Simulation summary

Compound & Symmetry & Functional & Result \\
\hline
rhombohedral CdCN2 & No. 166 & HSE06@PBE & theoretical minimum direct band gap 3.595 eV \\
rhombohedral HfTiC & No. 160 & LAK & theoretical bandgap energy 0.0 eV \\